r2SCAN predicts that the lanthanum nickel gold antimonide La₂Ni₃AuSb₄ in P4̄m2 has a volume per atom of 21.3 A^3/atom.

r2SCAN gives the Hf-Mo-Ir compound Hf₆MoIr₅ in Cmmm a volume per atom of 17.4 A^3/atom.

r2SCAN gives the rubidium iron neptunium nitride RbFeNpN₃ in P1̄ a volume per atom of 18.5 A^3/atom.

r2SCAN gives the Y-Ag-Al compound YAg₆Al₆ in Immm a volume per atom of 17.3 A^3/atom.